We ran Boltzmann equation in r²SCAN on Li5TaO5 (space group C2/m) and found that its Wigner coherence term as a fraction of the total lattice thermal conductivity at room temperature (r2SCAN, Boltzmann transport) is 12.62 %, its ratio of maximum to minimum directional lattice thermal conductivity at room temperature from the Boltzmann transport equation with the r2SCAN functional is 2.14, its lowest directional κ_L at room temperature (r2SCAN, phonon BTE) is 3.66 W/(m K), its mean fractional phonon linewidth at room temperature from r²SCAN Boltzmann transport calculations is 4.67 % and its κ_l,avg at room temperature (r²SCAN) is 5.11 W/(m K).